Simulation summary

Q: What does r2SCAN give for a neutral vanadium-site vacancy (site 2 of 5) in Ir1 V11 [No. 12] (vanadium-rich, 24 atoms/cell)?
A: The formation energy is 3.09 eV.